At the PBEsol on HSE06 geometries level, C on O's site in monoclinic HfO2 [P21/c] (charge +1, spin 1/2, on the O site with 3 Hf at a mean 2.08 Å, about C1 symmetry, nucleus: O with 3 Hf at 2.05 to 2.13 Å, 2.72 Å from the atom with the most spin) (remark: the sign means little, as η is near 1) shows an eQV_zz/h at the ¹⁷O nucleus of -0.54 MHz.
According to r2SCAN on HSE06 geometries, the Mg–vacancy complex (Mg_Si–V_O) in α-quartz SiO₂ [P3₂21, #154] (charge +1, spin 1/2, about C1 symmetry, nucleus: O with 1 Si at 1.57 Å and 1 Mg at 1.80 Å, 3.14 Å from the atom with the most spin) (remark: HSE06, which gave the structure, may spread the hole too far) has an eQV_zz/h at the ¹⁷O nucleus of -2.32 MHz and a N↑ − N↓ in the atom's Voronoi cell of 0.075 electrons.
According to r2SCAN on HSE06 geometries, the N–vacancy complex (N_O–V_Al) in alpha-Al₂O₃ (charge -3, spin 1/2, about C1 symmetry, nucleus: O with 4 Al at 1.83 to 1.97 Å, 2.67 Å from the atom with the most spin) has an eQV_zz/h at the ¹⁷O nucleus of 2.08 MHz and a N↑ − N↓ in the atom's Voronoi cell of 0.018 electrons.